Computed values

## YInAlN3 (Imm2)
GGA-PBEsol results
hole eff. mass (directional harmonic avg.): 0.401 m_0

## BiAsSeTe2 (R3m)
optB88-vdW results
remark: doubtful: the gap is so narrow that the bands may be inverted
hole eff. mass (directional harmonic avg.): 0.153 m_0

## NbS2Cl2 (C2/m), uniaxial strain ε = -3.6% along [001]
PBE+D3(BJ) results
hole eff. mass (directional harmonic avg.): 2.000 m_0
total energy per atom referenced to zero strain: 2.601 meV/atom
stress along the uniaxial loading direction (positive for tension): -1.021 GPa

## WMoSe4 (P-6m2), -1% isotropic strain within the (0001) plane
r2SCAN+D3(BJ) results
hole eff. mass (directional harmonic avg.): 0.925 m_0
total energy per atom referenced to zero strain: 2.907 meV/atom
average in-plane stress (tensile positive): -2.311 GPa

## YSc2InN4 (R3m), -2.4% isotropic strain within the (0001) plane
GGA-PBEsol results
hole eff. mass (directional harmonic avg.): 0.402 m_0
total energy per atom referenced to zero strain: 20.27 meV/atom
average in-plane stress (tensile positive): -11.21 GPa

## Y3In2Al2GaN8 (Cm)
r2SCAN meta-GGA results
hole eff. mass (directional harmonic avg.): 1.393 m_0

## GaAlN2 (P-6m2)
rSCAN results
hole eff. mass (directional harmonic avg.): 0.473 m_0

## Al3PAs2 (Cc)
r2SCAN meta-GGA results
hole eff. mass (directional harmonic avg.): 0.303 m_0

## GaAl4P4As (R3m)
GGA-PBEsol results
hole eff. mass (directional harmonic avg.): 0.322 m_0

## W3MoTe8 (P-6m2), -3% isotropic strain within the (0001) plane
DFT-LDA results
hole eff. mass (directional harmonic avg.): 0.572 m_0

## LaY5Al2O12 (Cm), +3.38% [001]/[010] shear strain
GGA-PBEsol results
remark: doubtful
hole eff. mass (directional harmonic avg.): 1.965 m_0

## CsKHCl (P4mm), +1.2% uniaxial strain along [001]
GGA-PBEsol results
remark: doubtful
hole eff. mass (directional harmonic avg.): 1.097 m_0

## Sr2HfTiO6 (P4/mmm)
AM05 results
remark: doubtful
hole eff. mass (directional harmonic avg.): 1.245 m_0

## Ga4P3As (Cm), uniaxial strain ε = +1.5% along [010]
GGA-PBEsol results
hole eff. mass (directional harmonic avg.): 0.168 m_0

## Ca3Mn2O7 (Cmcm)
GGA-PBEsol results
hole eff. mass (directional harmonic avg.): 2.219 m_0
largest on-site spin moment: 2.617 μ_B

## GaAl2N3 (Immm), +1.6% uniaxial strain along [100]
GGA-PBEsol results
remark: doubtful
hole eff. mass (directional harmonic avg.): 0.742 m_0